| Formula | Space group | System | Functional | Remark | Result |
|---|---|---|---|---|---|
| two GaSe-type In₂SeTe layers, Te-In-In-Se (from the bottom) on Se-In-In-Te (from the bottom), AbbA CbbC stacked | - | stacking sequence read from the bottom up, capital letters denote anions | HSE06-D3(BJ) on r2SCAN+rVV10 geometries | not checked against measurements; sensitive to the layer spacing, which this method didn't relax | energy difference from the AbbA BaaB stacking 3.26 meV per unit cell |
| post-reaction complex of the gas-phase protolysis WH(O)₂Cl + H₂ → WH₂(O)₂ + HCl | - | singlet state | ωB97X-D3(BJ) | - | W-Cl bond length (bond that breaks during the reaction) 2.70 Å; tungsten-chlorine bond order from Mayer analysis for the bond that the reaction breaks 0.35; interatomic distance for the H–H bond that undergoes cleavage 2.46 Å; Mayer BO for the H-H bond that undergoes cleavage 0.00; W-H internuclear distance for the bond formed in going from reactants to products 1.73 Å; W-H MBO (bond formed on reaction) 0.95 |
| the reaction Ni(EtCp)2* → Ni(EtCp)* + (EtCp)* on Ni/Si-terminated NiSi(111) precovered with 2.6 H per nm² | - | 1.54 nm² cell | r2SCAN+rVV10//rev-vdW-DF2 | the same calculation in rev-vdW-DF2 missed its lab check on clean surfaces' barriers; DFT didn't follow the whole path | activation energy from the adsorbed reactant 1.21 eV |
| MgAl2O4 spinel | Fd-3m | Sc on Al's site, in the growth that favours it most, with chemical potentials relative to the elements of -1.42 eV for Sc and -0.18 eV for Al | r2SCAN with HSE06 band edges | not checked against measurements | defect formation energy at the valence band maximum (q = 0) 0.67 eV; defect formation energy at the valence band maximum (q = -1) 8.01 eV; defect formation energy E^f for a mid-gap Fermi level 0.67 eV |
| InAlP₂ (P-4m2) with a substitutional Be concentration of 6.8×10²⁰/cm³ (6.25% of In lattice sites) | - | non-SOC calculation, ordered alloy host at its undoped r2SCAN lattice constants, periodic neutral impurity array | DFT-r2SCAN | the same calculation in HSE06 missed its lab check | calculated E_g(charged) − E_g(neutral) for the undoped host with as many holes in jellium 0.028 eV; optical effective mass m*_opt of the dopant-free host with as many holes and a uniform neutralizing background 0.666 m_0; bare plasma frequency ω_p of the pristine host at equal hole density in a uniform neutralising background 1.19 eV |
| amorphous In-Ga-Zn oxide (In:Ga:Zn = 3:1:2) | - | In atom (bonded to 6 O; 3.97 Å from the defect) at interstitial H (charge -1; as H on metal; nearest metals In at 1.8 Å, Zn at 2.0 Å, Ga at 2.7 Å, In at 2.8 Å and Zn at 2.9 Å) | LAK on r2SCAN geometries | such values missed their lab check, which had only other elements; a learned potential made the glass; usually not the lowest form at this charge; includes a lasting rearrangement of the glass | C_Q (e²qQ/h) of ¹¹⁵In 176 MHz |
| bare α-Al2O3(0001) | - | surface Al atom (bonded to 3 O, and to I of the adsorbate; 0.2 Å above the adsorbate-free surface's top heavy atom) beside intact adsorbed HI, coverage 0.73 per nm² | r2SCAN ΔSCF on r2SCAN+rVV10 geometries | its lab check passed, but had no case like this; its calibration, in a metal, may not carry over; at best metastable, as a reacted form is lower | Al 2p3/2 binding energy (referenced to the vacuum level of the adsorbate-free surface, calibrated to one measured line) 78.68 eV |
| hydroxylated bixbyite Y2O3(111), with 3.1 bridging OH per nm² | - | surface O atom (bonded to Y, and to Ti of the adsorbate; 0.7 Å above the adsorbate-free surface's top heavy atom) beside the adsorbed product of the step O-H* + Ti(NMe2)4 → O-Ti(NMe2)3* + HNMe2, coverage 0.52 per nm² | r2SCAN+rVV10 | the product may have lower forms | d(O–Y) 2.30 Å; O–Ti bond length to the adsorbate 1.71 Å |
| bare monoclinic-phase HfO₂ (-111) substrate | - | surface O atom (bonded to 2 Hf, and to Al of the adsorbate; level with the adsorbate-free surface's top heavy atom) beside intact adsorbed AlMe3, adsorbed at a surface density of 0.76 × 10¹⁴ per cm² | r2SCAN+rVV10 | - | smallest bond length d(O–Hf) 2.03 Å; distance from O to its farthest bonded Hf neighbor 2.12 Å; O–Al bond length to the adsorbate 1.79 Å |
| monoclinic HfO₂(010) sandwiched between W(110) electrodes with 5.6 additional O atoms/nm² | - | O atom (bonded to 2 W at 2.08 to 2.23 Å, 1 Hf at 2.17 Å and 1 La at 2.79 Å; bonded to the added La; 1.7 Å into the monoclinic HfO2(010) from the electrode's outer plane) at La on Hf's site (2.7 Å into the monoclinic HfO2(010) from the electrode's outer plane) in a stack | PBEsol ΔSCF on r2SCAN geometries | atoms' shifts narrowly missed their lab check; one small model of the interface; includes a wider rearrangement of the stack; atoms move off their sites; the oxide's binding energies are probably too high | Fermi-level-referenced O 1s binding energy (calibrated with one measured line) 530.56 eV |
| beta-gallium oxide | C2/m | H–Li defect pair (Hᵢ–Li_Ga), S = 1/2 center of charge 0 and roughly C1 symmetry, on the Ga site coordinated by 4 O at 1.84 Å on average | DD-PBE0 on HSE06 geometries | - | total spin population on the Ga atoms -0.02 electrons; total spin population on the H atoms 0.00 electrons; total spin population on the Li atoms 0.00 electrons; total spin population on the O atoms 1.02 electrons |
| vitreous InGaZnO₄ | - | reaction In-O + NH3 → In-NH2 + H-O of one molecule with one In-O bond, one typical reaction site, bond length 2.19 Å, first shell of the attacked In: 6 O, of the leaving O: 4 In at 108°, 112° and 139° to the bond | r2SCAN+rVV10 | a learned potential made the glass; the attacked bond doesn't fully break | transition-state ΔZPE with respect to the free molecule and the bare glass 0.02 eV |
| reaction Ir(EtCp)* → Ir(cyclo[C(CH2CH2)CHCHCHCH])* + H* on Ir(100) | - | - | rev-vdW-DF2 | this method puts whole depositions too far uphill; an adsorbate's ring lies on the surface, and has nearly left its metal | surface reaction energy ΔE, each adsorbate in its own cell -0.51 eV |
| reaction Rh(acac)(cod)* → Rh(acac)* + cod* on Rh(111) precovered with 5.1 O per nm² | - | 1.57 nm² cell, acac: acetylacetonate, cod: 1,5-cyclooctadiene | harmonic transition-state theory on rev-vdW-DF2 | this method missed its lab check on clean surfaces' barriers; the barrier may be far too high, as the path may not begin at the reactant's lowest pose; only an estimate, as no saddle converged; may be too fast, as any rise to the separated fragments isn't counted | log10 k_fwd (s⁻¹) at 200 °C -7.2; log10 k_fwd (s⁻¹) at 300 °C -3.4; log10 k_fwd (s⁻¹) at 400 °C -0.8 |
| gallium nitride | P6₃mc | periodically ordered alloy containing 1 Al_Ga per 8 Ga lattice sites, B4 parent lattice, cell formula Ga₇AlN₈, cell symmetry P3m1, total charge 0, tensile axis [0001], uniaxial stress conditions | DFT-r2SCAN | - | elastic strain energy per atom under a tensile strain of 1% 1.2 meV/atom; elastic strain energy per atom under a tensile strain of 2.5% 7.9 meV/atom; elastic strain energy per atom under a tensile strain of 5% 31.1 meV/atom; elastic strain energy per atom under a tensile strain of 7.5% 68.4 meV/atom; elastic strain energy per atom under a tensile strain of 10% 117.3 meV/atom; elastic strain energy per atom under a tensile strain of 12.5% 174.4 meV/atom |
| Al interstitial in a-GeS₂ | - | q = +3 e, Fermi level in mid-gap, arithmetic mean over the global-minimum sites of the cells | DD-PBE0 on r2SCAN geometries | not checked against measurements; a learned potential made the glass; the guest binds to a flaw of the glass in some cells | insertion energy relative to an isolated Al atom -2.71 eV |
| a-InGaZnO (In:Ga:Zn = 1:3:6) | - | Zn atom (with a share of the trapped electrons; neighbours O at 1.95, 2.06 and 2.10 Å; nearest metal Zn at 2.42 Å; 2.85 Å from the defect) at interstitial H (charge -1; as a hydroxyl; nearest metals Zn at 2.6 Å, Zn at 2.7 Å, Zn at 2.9 Å, Ga at 3.0 Å and In at 3.2 Å) | HSE06 on r2SCAN geometries | such values missed their lab check; a learned potential made the glass; it may ionize in a larger cell; metals trap two of the electrons, and in HSE06 such forms are almost never as stable as charge +1 | ⁶⁷Zn quadrupole coupling constant (C_Q) -21.8 MHz; quadrupole asymmetry parameter η 0.68 |
| gaseous Hf(OMe)3(NCMe) | - | name: (acetonitrile)trimethoxohafnium | ωB97M-V//ωB97X-D3(BJ) | not checked against measurements | adiabatic electron affinity 1.47 eV |
| the gas-phase protolysis Ti(CH3)Cl3 + (CH3)3CNH2 → Ti((CH3)3CNH)Cl3 + CH4 | - | - | ωB97M-V//ωB97X-D3(BJ) | - | Eckart transmission coefficient for the highest-energy transition state at 100 °C 8.4; Eckart transmission coefficient for the highest-energy transition state at 200 °C 3.2; Eckart transmission coefficient for the highest-energy transition state at 300 °C 2.1; Eckart transmission coefficient for the highest-energy transition state at 400 °C 1.7 |
| the reaction CH3OH* → CH3O* + H* on Mo(110) precovered with 2.9 (CH3)3CN per nm² | - | 1.75 nm² cell | harmonic transition-state theory on rev-vdW-DF2 | this method missed its lab check on clean surfaces' barriers | log10 k_fwd (s⁻¹) at 200 °C 12.0; log10 k_fwd (s⁻¹) at 300 °C 12.2; log10 k_fwd (s⁻¹) at 400 °C 12.3; log10 of the site-normalized backward rate constant in s⁻¹ at unit coverages, 300 °C -2.8 |
| amorphous indium-zinc oxide (5:1 In:Zn) | - | O atom (bonded to 4 In at 2.10 to 2.26 Å), quenched sample no. 7, free of defects | LAK on r2SCAN geometries | such values missed their lab check; a learned potential made the glass | C_Q(¹⁷O) 2.48 MHz |
| amorphous indium-gallium oxide (2:1 In:Ga) | - | O atom (bonded to 1 In and 2 Ga; 3.44 Å from the defect) at an O vacancy holding one H (charge -1; as H on metal; the missing O was bonded to 2 In and 1 Ga; nearest metals Ga at 1.6 Å, In at 1.9 Å, In at 2.4 Å, In at 3.1 Å and Ga at 3.1 Å) | LAK on r2SCAN geometries | such values missed their lab check; a learned potential made the glass; metals trap two of the electrons, and in HSE06 such forms are almost never as stable as charge +1 | C_Q(¹⁷O) 4.28 MHz |
| amorphous indium-zinc oxide (1:2 In:Zn) | - | O atom (bonded to 2 In and 2 Zn at 1.96 to 2.24 Å), quenched sample no. 4, free of defects | LAK on r2SCAN geometries | such values missed their lab check; a learned potential made the glass | C_Q(¹⁷O) -1.59 MHz |
| AlH(CH₃)₂(ads) → AlH(CH₃)(ads) + CH₃(ads) on RhAl(110) (Al/Rh termination, Al precoverage 15.8 nm⁻²) | - | cell cross-section 1.01 nm^2 | rev-vdW-DF2 | this method missed its lab check on clean surfaces' barriers; the surface itself rearranges; an adsorbed state may be short-lived | reverse E_a relative to isolated adsorbed products 0.18 eV |
| monoclinic HfO₂(001) film with TaN(001) top and bottom electrodes | - | O vacancy (1.9 Å into the monoclinic HfO2(001) from the electrode's outer plane; nearest its centre are N at 0.8 Å, Hf at 1.5 Å and Ta at 2.1 Å) in a stack | PBEsol on r2SCAN geometries | atoms' shifts narrowly missed their lab check; one small model of the interface; the stack has a lower, rebuilt form; atoms move off their sites | initial-state O 1s core-electron binding energy shift (ΔCEBE) induced by the defect on one atom lying 2.9 Å from its centre, the lower in value of 2 classes at that radius -0.10 eV; defect-induced O 1s core-level binding energy shift (initial-state approximation, single atom at 2.9 Å from the defect centre, higher-valued of 2 groups there) 0.04 eV; initial-state contribution to the defect-induced N 1s binding-energy shift of an atom 2.9 Å from the defect's center 0.09 eV; initial-state contribution to the defect-induced N 1s binding-energy shift of an atom 3.0 Å from the defect's center -0.05 eV; initial-state contribution to the defect-induced O 1s binding-energy shift of an atom 3.0 Å from the defect's center 0.01 eV; initial-state contribution to the defect-induced Ta 4f binding-energy shift of an atom 3.1 Å from the defect's center 0.32 eV |
| elementary step N(CH₃)₂* → CH₃NCH₂* + H* on CoSi(100) (Co/Si termination, Si precoverage 12.8 nm⁻²) | - | cell cross-section 1.17 nm^2 | rev-vdW-DF2 | this method missed its lab check on clean surfaces' barriers; the barrier may be too high, as the path starts above the reactants' lowest state; the surface itself rearranges | activation energy from the adsorbed reactant 1.58 eV; ΔE_TS relative to the clean surface (gas-phase reference for both) 0.87 eV |
| pyridine adsorbed on graphite(0001) | - | 0.77 intact molecules per nm² | RPBE-D3//r2SCAN+rVV10 | - | E_ad (negative values indicate attraction to the surface) -0.44 eV |
| cubic Al1 Mo3 | Pm-3n | vacancy-assisted W migration, on the Mo sublattice, in a pair with one Mo vacancy | optB86b-vdW on r2SCAN geometries | the same calculation in r2SCAN missed its lab check | E_a for diffusion at constant c_v 3.36 eV |
| wurtzite aluminum nitride | P6₃mc | Zr–Y defect pair (Zr_Al–Y_Al), charge -1, spin 1, about Cs symmetry, nucleus: Zr with 5 N at 2.10 to 2.79 Å, part of the defect and with the most spin | r2SCAN on HSE06 geometries | hardly checked against measurements for such a metal; sensitive to the k-mesh; much of the isotropic part may be the PAW potential's error; the isotropic part is numerically unsure by about 3 MHz; the orbital term is left out, and may be large; the isotropic part lacks core polarization; in a test radical the isotropic part was over 25% off the all-electron value | a_iso(⁹¹Zr) -10.4 MHz |
| zinc-blende GaAs | F-43m | Se on As's site next to a vacancy of As, net spin 1 μB at charge +1 and 0 μB at charge 0 | HISS + one-dimensional multiphonon theory with HSE06 coupling | one charge is never the lowest (negative U); one vibration describes it poorly; from an extrapolated curve; such values missed their lab check badly, and real capture can be far faster | σ_p (direct multiphonon, 300 K, q = 0) 7e-15 cm² |
| aqueous oxidation of the Si-Si bond of SiF-Si at a corner of a ten-atom cage cut from silicon and capped with H, as on a (111) face (a cluster model of silicon) by H2O2 with F⁻ | - | stepwise oxidation mechanism, with 3 additional explicit waters, etchant as a preformed complex at 1 M | ωB97M-V/SMD//B3LYP-D4 | this method missed its lab check | free energy of the pre-reaction complex with respect to the isolated reactants at 25 °C 24.2 kJ mol⁻¹; free energy of activation from the separated reactants to the first transition state at 25 °C (Si–O bond formation with 2 hydrogen transfers) 72.3 kJ mol⁻¹; Gibbs free energy of the intermediate (adduct) relative to the separated reactants at 25 °C 34.5 kJ mol⁻¹; free energy of the second transition state (Si–O bond forming, Si–Si and O–O bonds breaking, hydrogen transfer) with respect to the isolated reactants at 25 °C 67.1 kJ mol⁻¹; G(product complex) − G(separated reactants) at 25 °C -485.9 kJ mol⁻¹ |
| unmodified ruthenium (0001) | - | ordered monolayer of the phosphonic acid C6H6F9O3P (R-PO(OH)2 → RPO3H* + ½ H2, R = 1H,1H,2H,2H-perfluorohexyl), coverage 2.65 molecules nm⁻², 1 per surface cell | BEEF-vdW on rev-vdW-DF2 geometries | this kind of calculation missed its lab check; such changes were mostly too negative | work function change upon coating -1.21 eV |